We ran GAM on molybdenum-site titanium (Ti_Mo) in MoN in P3m1, #156 (substituted fraction x = 1/18) and found that its DOS near EF (about ±0.4 eV) is 0.553 states/eV per atom.
When A15 V3Pt is calculated with r²SCAN+SOC, the DOS near EF (about ±0.4 eV) is 1.133 states/eV per atom.
We ran r2SCAN on La5AgPb3 in P63/mcm and found that its DOS near EF (about ±0.4 eV) is 0.894 states/eV per atom.
We ran HSE06 on ScZrP2 in R-3m, #166 and found that its DOS near EF (about ±0.4 eV) is 0.289 states/eV per atom.